Ca2In3 (Fdd2)
functional: r²SCAN
mean atomic volume: 28.3 Å^3/atom

Ag3Br2Cl3 (Cm)
functional: r2SCAN + SOC
spin splitting of the valence band: 54 meV
spin splitting of the conduction band: 26 meV
spin-splitting parameter α of the conduction band: 0.89 eV Å